Computed values

Q: What does ωB97X-D3(BJ) give for the product complex of the gas-phase protolysis Ti(N(CH3)2)2Cl2 + HCOOH → Ti(N(CH3)2)(HCOO)Cl2 + HN(CH3)2 (singlet)?
A: The scissile Ti–N bond distance is 2.36 Å, the Mayer bond order of the reaction's scissile Ti–N bond is 0.33, the scissile H–O bond distance is 2.60 Å, the Mayer bond order of the reaction's scissile H–O bond is 0.00, the titanium–oxygen distance for the bond that the reaction forms is 2.12 Å and the Ti-O Mayer bond order (bond formed by the reaction) is 1.09.

Task: estimate the ωB97X-D3(BJ) result for the gas-phase protolysis Ti(N(CH3)2)2Cl2 + HI → Ti(N(CH3)2)Cl2I + HN(CH3)2.
Answer: bond length r(Ti–N) (reactant 1, reacting bond) 1.84 Å, Mayer bond order in reactant 1 of the Ti–N bond involved in the reaction 1.15, atomic charge of Ti in the first reactant from Hirshfeld population analysis 0.45 e, H–I bond length (reacting bond, second reactant) 1.61 Å and BO_Mayer(H–I) of the reacting bond in reactant 2 0.99